{"formula": "freestanding (101)-oriented tetragonal HfO₂ (P42/nmc) thin film with a thickness of 5 cation layers", "case": "indices based on a 3.6 × 3.6 × 5.2 Å unit cell, 2×1 in-plane supercell, no adsorbates", "xc": "r2SCAN+rVV10", "remark": "this method missed its lab check", "interlayer relaxation between cation layers 1 and 2 relative to the bulk (numbered from the surface, averaged over both faces) [%]": -1.9, "interlayer relaxation between cation layers 2 and 3 relative to the bulk (numbered from the surface, averaged over both faces) [%]": -0.3}
{"formula": "freestanding Hf₀.₅Zr₀.₅O₂ membrane with (1̄01) faces and 3 cation layers, derived from the monoclinic P21/c polymorph", "case": "clean surfaces, Hf and Zr occupying alternate lattice planes", "xc": "r2SCAN+rVV10", "remark": "this method missed its lab check; the film left that phase as it relaxed, and what it became depends on the search", "interlayer relaxation between cation layers 1 and 2 relative to the bulk (numbered from the surface, averaged over both faces) [%]": -15.2}
{"formula": "freestanding (110)-oriented tetragonal ZrO₂ (P42/nmc) thin film with a thickness of 6 cation layers", "case": "Miller indices referred to a 3.6 × 3.6 × 5.2 Å cell, 2 HCl adsorbed per 26 Å² surface cell on each side", "xc": "r2SCAN+rVV10", "remark": "not checked against measurements; it may have no barrier to the lower form; only metastable", "interlayer relaxation between cation layers 1 and 2 relative to the bulk (numbered from the surface, averaged over both faces) [%]": -1.0, "interlayer relaxation between cation layers 2 and 3 relative to the bulk (numbered from the surface, averaged over both faces) [%]": 0.7, "interlayer relaxation between cation layers 3 and 4 relative to the bulk (numbered from the surface, averaged over both faces) [%]": 0.2}